First-principles data

r²SCAN run on Zr2TiS6 (P-3m1), V(Zr) (q = 0), supercell of 36 atoms (remark: doubtful: the moment doesn't fit the electron count, so bands are partly filled on this k-mesh) finished: net spin moment of the cell = 0.668 μB, largest spin moment on one atom = 0.140 μB
HSE run on BaPb3, (0001) film, about 14 Å thick finished: work function = 3.1 eV
HISS run on VMo3 (Fm-3m), (110) facet, film thickness 8.7 Å finished: calculated band gap = 0.0 eV
HSE run on CsKAs3 (Fmmm) (remark: doubtful) finished: electron effective mass = 0.51 electron masses
vdW-DF-C09 run on Rh3Pt (I4/mmm), (100) facet, film thickness 9.5 Å (remark: doubtful: it includes the strain energy of another functional's geometry) finished: surface energy = 3.0 J/m²
PET-OMat-S (machine-learned potential) run on HfZrN2 (Pmmn), neutral Hf vacancy, 32-atom cell, from the pure elements finished: formation energy = 3.9 eV
r²SCAN run on Pd2Sn3 (P6_3/mmc), Ag(Pd), 1 of 12 replaced finished: lattice constant a = 4.374 Å, lattice constant c = 13.12 Å, mean distance from the doped site to its 8 nearest neighbours = 2.859 Å, change in volume per atom = 1.088 %
GGA-PBEsol run on In6AlP5Sb2 (P1), O(i) (q = 0), supercell of 28 atoms finished: calculated widest gap near the Fermi level = 0.293 eV, calculated gap between filled and empty levels = 0.293 eV
PET-OMat-S (machine-learned potential) run on BeO (P42/mnm), As substituting for Be, 1 in 16 finished: substitution energy = 8.8 eV
HISS run on Ta4GaAlC2 (P-6m2), (11-20) surface, 7.7 Å film (remark: doubtful: it includes the strain energy of another functional's geometry) finished: surface energy = 3.1 J/m²
r²SCAN run on Be2Hf (P6/mmm), (11-20) facet, film thickness 7.5 Å finished: mean distance to the nearest neighbour = 2.320 Å, distance between the film's outermost nuclei = 5.580 Å, shortest distance between two atoms = 2.150 Å
GGA-PBEsol run on Ta5W4Pd (P4/mmm) finished: formation energy = -0.1 eV per atom
GGA-PBEsol run on Mg2LaY2 (Cmcm) (remark: without LO-TO splitting) finished: highest zone-center phonon = 220 cm⁻¹
HSE run on PtPdTe3S, Au(Pt) in a sheet, 1 of 4 replaced (remark: doubtful: it includes the strain energy of another functional's geometry) finished: substitution energy = 1.8 eV
PET-MAD-S 1.6 (machine-learned potential) run on IrSn3Pb (Aem2) finished: formation energy = -0.1 eV per atom
r2SCAN+D4 run on CaCuAs (P31m), neutral Cu-on-As antisite (next to 3 Ca and 6 Cu), 27-atom cell, from the pure elements finished: formation energy = 2.4 eV
r²SCAN run on Pd2Au (C2/c), (001) surface, 11.6 Å film finished: surface energy = 1.2 J/m²
MACE-MPA-0 (machine-learned potential) run on Y2Ir4CuP3 (P-4m2), Te(P) (4-fold site), 1 of 12 replaced finished: substitution energy = 1.4 eV
B1WC run on LiMnO4 (Cmcm), Na(Li), 1 of 8 replaced finished: calculated widest gap near the Fermi level = 2.693 eV, calculated gap between filled and empty levels = 2.693 eV
EAM (force field) run on Co5Pt4Ni4 (I4/m) finished: shear modulus (Hill average) = 56.71 GPa, Young's modulus (Hill average) = 155.4 GPa, elastic constant C11 = 243.9 GPa, elastic constant C12 = 170.9 GPa, elastic constant C13 = 178.7 GPa, elastic constant C33 = 246.8 GPa
GGA-PBEsol run on Tl2CrFeF6 (I4/mmm), F(i) (q = 0), supercell of 30 atoms finished: largest shift of a host atom = 1.447 Å
r2SCAN+SOC run on Sr2Sn2Bi (Cmmm) (remark: doubtful: it includes the strain energy of another functional's geometry) finished: formation energy = -0.7 eV per atom
r2SCAN+D4 run on ordered AgBr0.5Cl1.5 (Pm) finished: formation energy = -0.5 eV per atom
HSE run on CaCu2Al3 (P6/mmm) finished: calculated band gap = 0.0 eV
HSE run on Pd2NiAu (P4/mmm), (110) facet, film thickness 7.9 Å finished: calculated band gap = 0.0 eV
GGA-PBEsol run on Ba6O5F (C2/m), (010) facet, film thickness 5.8 Å finished: surface energy = 1.1 J/m²
rev-vdW-DF2 run on Ca6YSe8 (I4/mmm), Cd(Ca), 1 of 12 replaced finished: substitution energy = 3.4 eV
r²SCAN run on AgCuBiO4 (Imma) finished: lattice constant a = 5.751 Å, lattice constant b = 6.546 Å, lattice constant c = 10.16 Å
rMS-RPBEl run on Li2CdSiTe4 (I-42m) finished: electron effective mass = 0.18 electron masses
HSE12s run on RhPd4Zn5 (P4/mmm), Ga substituting for Zn (site 1 of 3), 1 in 20 finished: density of states within about 0.4 eV of the Fermi level = 0.214 states/eV per atom
r2SCAN+SOC run on Rh2CuSi (Fm-3m) finished: density of states within about 0.4 eV of the Fermi level = 0.423 states/eV per atom
GGA-PBEsol run on ZrRuNiIn (F-43m) finished: formation energy = -0.4 eV per atom